Computed values

At the HSE06 on r2SCAN geometries level, a Ga atom (bonded to 5 O; to 4 O without the defect; 3.95 Å from the defect) at an O vacancy (charge +2; the missing O was bonded to 2 Ga and 2 Zn; nearest metals Ga at 2.1 Å, Ga at 2.3 Å, Zn at 2.4 Å, Zn at 2.7 Å and Ga at 3.6 Å) in amorphous Ga-Zn oxide (Ga:Zn = 2:1) (remark: such values missed their lab check; a learned potential made the glass; the sign means little, as η is near 1) shows a C_Q(⁷¹Ga) of 14.1 MHz.
According to r²SCAN, a Ga atom (bonded to 5 O at 1.85 to 2.00 Å) in amorphous In-Ga oxide (In:Ga = 1:5) (defect-free, quenched sample 8) (remark: such values missed their lab check; a learned potential made the glass) has a C_Q(⁷¹Ga) of 12.4 MHz and an EFG asymmetry parameter η of 0.87.
At the LAK on r2SCAN geometries level, a Ga atom (bonded to 5 O; 3.04 Å from the defect) at an O vacancy holding one H (charge -1; as H on metal; the missing O was bonded to 1 In and 2 Ga; nearest metals In at 1.5 Å, Ga at 2.1 Å, Ga at 2.1 Å, In at 3.2 Å and Ga at 3.4 Å) in amorphous In-Ga oxide (In:Ga = 2:1) (remark: such values missed their lab check; a learned potential made the glass; the structure isn't a minimum in HSE06; it may ionize in a larger cell; metals trap two of the electrons, and in HSE06 such forms are almost never as stable as charge +1) shows a C_Q(⁷¹Ga) of 14.4 MHz.
At the HSE06 on r2SCAN geometries level, a Ga atom (bonded to 5 O at 1.88 to 1.92 Å) in Ga$_2$O$_3$ in the amorphous phase (pristine structure from quench run 5) (remark: such values missed their lab check; a learned potential made the glass) shows a C_Q(⁷¹Ga) of 14.0 MHz.
According to HSE06 on r2SCAN geometries, a Ga atom (with a share of the trapped electrons; neighbours O at 1.85, 1.87 and 1.94 Å; nearest metal Ga at 2.45 Å; 1.4 Å from the defect) at an O vacancy (charge 0; the missing O was bonded to 3 Ga; nearest metals Ga at 1.4 Å, Ga at 1.9 Å, Ga at 2.3 Å, In at 3.4 Å and Ga at 3.7 Å) in amorphous indium-gallium oxide (1:1 In:Ga) (remark: such values missed their lab check; a learned potential made the glass) has a C_Q(⁷¹Ga) of 14.6 MHz and an EFG asymmetry parameter η of 0.66.
According to HSE06 on r2SCAN geometries, a Ga atom (bonded to 4 O at 1.83 to 1.91 Å) in amorphous multicomponent oxide with In, Ga and Zn cations in a mole ratio of 2:3:1 (pristine structure from quench run 8) (remark: such values missed their lab check; a learned potential made the glass; the sign means little, as η is near 1) has a C_Q(⁷¹Ga) of 16.5 MHz.
According to r²SCAN, a Ga atom (with a share of the trapped electrons; neighbours O at 1.84, 1.97 and 1.98 Å; nearest metal Ga at 2.41 Å; 3.88 Å from the defect) at interstitial H (charge -1; as a hydroxyl; nearest metals Ga at 2.4 Å, Ga at 2.6 Å, Ga at 2.7 Å, Zn at 3.0 Å and Ga at 3.2 Å) in amorphous gallium-zinc oxide (5:1 Ga:Zn) (remark: such values missed their lab check; a learned potential made the glass; metals trap two of the electrons) has a C_Q(⁷¹Ga) of -32.2 MHz and an EFG asymmetry parameter η of 0.53.
According to r²SCAN, a Ga atom (bonded to 4 O; 3.72 Å from the defect) at an O vacancy holding one H (charge +1; as H on metal; the missing O was bonded to 1 In, 1 Ga and 1 Zn; nearest metals Ga at 1.8 Å, Zn at 2.3 Å, In at 2.6 Å, Ga at 3.2 Å and Zn at 3.3 Å) in amorphous multicomponent oxide with In, Ga and Zn cations in a mole ratio of 1:2:1 (remark: such values missed their lab check; a learned potential made the glass; the sign means little, as η is near 1) has a C_Q(⁷¹Ga) of 25.9 MHz and an EFG asymmetry parameter η of 0.97.
At the r²SCAN level, a Ga atom (bonded to 4 O at 1.80 to 1.88 Å) in amorphous gallium-zinc oxide (1:2 Ga:Zn) (pristine structure from quench run 6) (remark: such values missed their lab check; a learned potential made the glass; the sign means little, as η is near 1) shows a C_Q(⁷¹Ga) of -11.8 MHz and an EFG asymmetry parameter η of 0.97.
According to HSE06 on r2SCAN geometries, a Ga atom (bonded to 4 O; 3.16 Å from the defect) at interstitial H (charge -1; as H on metal; nearest metals In at 1.8 Å, Ga at 1.9 Å, Ga at 2.7 Å, Ga at 3.2 Å and In at 3.2 Å) in amorphous In-Ga-Zn oxide (In:Ga:Zn = 2:1:1) (remark: such values missed their lab check; a learned potential made the glass; the structure isn't a minimum in HSE06; usually not the lowest form at this charge; includes a lasting rearrangement of the glass; the sign means little, as η is near 1) has a C_Q(⁷¹Ga) of -15.8 MHz.
According to r²SCAN, a Ga atom (bonded to 4 O; 3.52 Å from the defect) at interstitial H (charge +1; as a hydroxyl; nearest metals Ga at 2.5 Å, Zn at 2.6 Å, In at 3.0 Å, Zn at 3.0 Å and Zn at 3.1 Å) in amorphous In-Ga-Zn oxide (In:Ga:Zn = 1:3:6) (remark: such values missed their lab check; a learned potential made the glass) has a C_Q(⁷¹Ga) of -13.7 MHz and an EFG asymmetry parameter η of 0.63.
At the r²SCAN level, a Ga atom (bonded to 4 O; 3.41 Å from the defect) at interstitial H (charge +1; as a hydroxyl; nearest metals Zn at 2.5 Å, In at 2.7 Å, Zn at 3.0 Å, Zn at 3.1 Å and Ga at 3.4 Å) in a-InGaZnO$_4$ at a low density of 5.24 g/cm³ (remark: such values missed their lab check; a learned potential made the glass; includes a lasting rearrangement of the glass) shows a C_Q(⁷¹Ga) of -13.1 MHz and an EFG asymmetry parameter η of 0.60.
According to HSE06 on r2SCAN geometries, a Ga atom (bonded to 5 O; 2.31 Å from the defect) at interstitial H (charge +1; as a hydroxyl; nearest metals Ga at 2.3 Å, In at 2.4 Å, In at 2.6 Å, Ga at 2.7 Å and In at 2.9 Å) in amorphous indium-gallium oxide (1:2 In:Ga) (remark: such values missed their lab check; a learned potential made the glass) has a C_Q(⁷¹Ga) of -15.6 MHz.
At the LAK on r2SCAN geometries level, a Ga atom (with a share of the trapped electrons; neighbours O at 1.91, 1.92 and 1.99 Å; nearest metal Zn at 2.53 Å; 1.58 Å from the defect) at an O vacancy with one H 2.5 Å away (charge -1; as H on metal; the missing O was bonded to 1 Ga and 2 Zn; the metals nearest to the vacant site are Ga at 1.6 Å, Zn at 1.7 Å, Zn at 2.2 Å, Ga at 2.9 Å and Ga at 3.3 Å) in amorphous gallium-zinc oxide (1:1 Ga:Zn) (remark: such values missed their lab check; a learned potential made the glass; metals trap two of the electrons) shows a C_Q(⁷¹Ga) of 39.2 MHz and an EFG asymmetry parameter η of 0.51.
According to HSE06 on r2SCAN geometries, a Ga atom (bonded to 5 O at 1.89 to 2.00 Å) in amorphous multicomponent oxide with In, Ga and Zn cations in a mole ratio of 10:1:1 (pristine structure from quench run 6) (remark: such values missed their lab check; a learned potential made the glass) has a C_Q(⁷¹Ga) of 24.2 MHz.
According to r²SCAN, a Ga atom (bonded to 5 O; 2.58 Å from the defect) at interstitial H (charge +1; as a hydroxyl; nearest metals Zn at 2.2 Å, In at 2.4 Å, In at 2.6 Å, Ga at 2.6 Å and In at 2.9 Å) in amorphous multicomponent oxide with In, Ga and Zn cations in a mole ratio of 3:1:1 (remark: such values missed their lab check; a learned potential made the glass) has a C_Q(⁷¹Ga) of -7.6 MHz and an EFG asymmetry parameter η of 0.77.
According to LAK on r2SCAN geometries, a Ga atom (bonded to 5 O; to 4 O without the defect; 3.15 Å from the defect) at an O vacancy holding one H (charge -1; as H on metal; the missing O was bonded to 1 In and 3 Ga; nearest metals Ga at 1.8 Å, Ga at 2.0 Å, In at 2.5 Å, Ga at 2.5 Å and Ga at 3.1 Å) in amorphous multicomponent oxide with In, Ga and Zn cations in a mole ratio of 1:4:1 (remark: such values missed their lab check; a learned potential made the glass; metals trap two of the electrons, and in HSE06 such forms are almost never as stable as charge +1) has a C_Q(⁷¹Ga) of 12.1 MHz.
At the r²SCAN level, a Ga atom (bonded to 4 O at 1.81 to 1.87 Å) in amorphous In-Ga-Zn oxide (In:Ga:Zn = 1:1:4) (defect-free, quenched sample 5) (remark: such values missed their lab check; a learned potential made the glass) shows a C_Q(⁷¹Ga) of 17.2 MHz and an EFG asymmetry parameter η of 0.62.
According to HSE06 on r2SCAN geometries, a Ga atom (bonded to 5 O at 1.82 to 2.06 Å) in amorphous In-Ga-Zn oxide (In:Ga:Zn = 3:2:1) (defect-free, quenched sample 4) (remark: such values missed their lab check; a learned potential made the glass) has a C_Q(⁷¹Ga) of -14.7 MHz.
According to r²SCAN, a Ga atom (bonded to 5 O; 2.47 Å from the defect) at an O vacancy holding two H (charge 0; as two H on metals; the missing O was bonded to 3 In and 1 Zn; nearest metals In at 2.2 Å, Zn at 2.2 Å, In at 2.3 Å, In at 2.5 Å and Ga at 3.2 Å) in amorphous multicomponent oxide with In, Ga and Zn cations in a mole ratio of 4:1:1 (remark: such values missed their lab check; a learned potential made the glass) has a C_Q(⁷¹Ga) of 20.2 MHz and an EFG asymmetry parameter η of 0.15.
At the r²SCAN level, a Ga atom (bonded to 4 O; 3.35 Å from the defect) at interstitial H (charge -1; as H on metal; nearest metals Zn at 1.6 Å, Zn at 1.7 Å, Ga at 3.3 Å, Zn at 3.4 Å and Zn at 3.5 Å) in amorphous Ga-Zn oxide (Ga:Zn = 1:5) (remark: such values missed their lab check; a learned potential made the glass; usually not the lowest form at this charge; includes a lasting rearrangement of the glass) shows a C_Q(⁷¹Ga) of 6.8 MHz and an EFG asymmetry parameter η of 0.18.
At the r²SCAN level, a Ga atom (bonded to 4 O; 3.55 Å from the defect) at an O vacancy (charge +2; the missing O was bonded to 2 In and 1 Zn; nearest metals In at 2.2 Å, In at 2.3 Å, Zn at 2.5 Å, Zn at 2.9 Å and Ga at 3.5 Å) in amorphous multicomponent oxide with In, Ga and Zn cations in a mole ratio of 2:1:2 (remark: such values missed their lab check; a learned potential made the glass) shows a C_Q(⁷¹Ga) of -19.0 MHz and an EFG asymmetry parameter η of 0.86.